[r2SCAN+rVV10] AlN (wurtzite), Lu content 8.33% of cation sites, (0001) growth plane, +1% biaxial strain, disorder represented by a single quasi-random Al44Lu4N48 supercell (remark: the same calculation in HSE06 missed its lab check): calculated electronic band gap (counting any defect levels) = 4.31 eV
[HSE06 on r2SCAN+rVV10 geometries] rock salt AlN with Zn on 33.3% of the cation sites and Ta on 16.7% of the cation sites, stress-free, one quasi-random Al24Zn16Ta8N48 cell (remark: this method missed its lab check): calculated electronic band gap (counting any defect levels) = 2.05 eV
[r2SCAN] vacancy-compensated Yb-doped HfO2 (monoclinic, P21/c) with 18.8% Yb on cation sites and 4.69% vacancies on O sites, stress-free, Hf26Yb6O61 SQS supercell, one configuration (remark: not checked against measurements; 4f levels left out): calculated electronic band gap (counting any defect levels) = 4.23 eV
[HSE06 on r2SCAN+rVV10 geometries] polar orthorhombic (Pca21) HfO2 with Ti on 12.5% of the cation sites, stress-free boundary conditions, one quasirandom Hf28Ti4O64 simulation cell, whole-cell polarization switching that swaps polar and spacer layers: calculated electronic band gap (at the transition state) = 5.02 eV